DFT results

formula  system  functional  remark  result
freestanding HfO2 membrane with (101) faces and 5 cation layers, derived from the tetragonal P42/nmc polymorph  orientation given for a 3.6 × 3.6 × 5.2 Å bulk cell, top and bottom each with 2 × (O exchanged for 2 F) per 45 Å²  r2SCAN+rVV10  not checked against measurements; it may have no barrier to the lower form; only metastable; the k-mesh can miss a band edge  ionization energy averaged over both surfaces 9.23 eV; electron affinity averaged over both surfaces 3.86 eV; theoretical band gap (counting any surface states) 5.37 eV
a free-standing (001) film of 6 cation layers cut from tetragonal (P42/nmc) ZrO2  indexed on a 3.6 × 3.6 × 5.2 Å cell, at +3% biaxial strain, bare, held to its symmetry  HSE06 on r2SCAN+rVV10 geometries  not checked against measurements; keeps its phase only while its symmetry is held; the k-mesh can miss a band edge  ionization energy averaged over both surfaces 7.93 eV; electron affinity averaged over both surfaces 3.25 eV; theoretical band gap (counting any surface states) 4.67 eV
free-standing (001) slab of polar orthorhombic (Pca21) Hf0.5Zr0.5O2 with 6 cation layers  polar axis c, Hf and Zr in alternate planes, at +1.5% biaxial strain, with 1 × (OH⁻ added on the positive face and H⁺ added on the negative face) per 27 Å² cell  r2SCAN+rVV10  the same calculation in HSE06 missed its lab check; sensitive to the arrangement of H; the k-mesh can miss a band edge  IE from the bulk valence band edge (P⁺ face) 6.89 eV; ionisation energy from the bulk band edge (polarisation's negative face) 6.54 eV